Calculated properties

## the reaction 2 IrSi(s) + SiH2I2(g) → 1/2 Ir4Si5(s) + 1/2 SiI4(g) + H2(g)
r2SCAN+rVV10//rev-vdW-DF2 results
remark: not checked against measurements
electronic energy change of the reaction, ΔE: -0.35 eV
reaction Gibbs energy at 200 °C with all gaseous species at partial pressures of 1 bar: -0.48 eV
reaction Gibbs energy at 300 °C with all gaseous species at partial pressures of 1 bar: -0.50 eV
reaction Gibbs energy at 400 °C with all gaseous species at partial pressures of 1 bar: -0.52 eV

## perovskite LaScO3, (111) film at -2% biaxial strain, space group P21/c, pseudocubic axes a ≤ b ≤ c
PBEsol on r2SCAN+rVV10 geometries results
remark: not checked against measurements
a-axis Born effective charge averaged over the La atoms: 3.99 e
average Born effective charge of La along the b axis: 4.34 e
mean lanthanum Born dynamical charge along c: 4.34 e
a-axis Born effective charge averaged over the Sc atoms: 4.08 e
average Born effective charge of Sc along the b axis: 4.05 e
mean scandium Born dynamical charge along c: 4.05 e